indium aluminum antimonide (In2AlSb3) (space group #69) | r²SCAN (remark: doubtful: the cells may differ in a second way, such as a distortion that only some of them made, so their differences needn't come from the stated change) | density of states N(E) averaged over approximately E_F ± 0.4 eV: 0.524 states/eV per atom
intermetallic ZrNi7 (space group #187) | EAM (force field) (remark: without LO-TO splitting) | highest-frequency Γ mode without LO–TO splitting: 347 cm^-1
SrPdNiAl5 (space group Imm2) | PET-OMat-S (machine-learned potential) | wavenumber of the lowest-lying optical phonon at the Brillouin zone centre (negative if imaginary): 64.92 cm^-1
HgSn3TeSe3 (space group #38) | GGA-PBEsol | formation energy from the elements: -0.33 eV/atom